First-principles data

## NaLiI<sub>6</sub>O<sub>16</sub> (P-4, no. 81)
PBE0 results
remark: doubtful: it includes the strain energy of another functional's geometry
formation energy referenced to the P-4 phases of NaI<sub>3</sub>O<sub>8</sub> and LiI<sub>3</sub>O<sub>8</sub>: 5.068 meV per atom